O₅Sn₂Te (C2/c, no. 15)
functional: PBEsol
average distance from the Sn site to its 7 nearest neighbors: 2.623 Å

HfSnO4 (P2/c)
functional: PBEsol
average distance from the Sn site to its 7 nearest neighbors: 2.245 Å